According to HSE06, Co₃Cr₂MoTa₆ (space group Immm) has a ΔE_f of -0.07 eV atom⁻¹.
According to HSEsol, Cd₂In₂S₈Zn₃ (space group F222) has a calculated electronic band gap of 2.32 eV.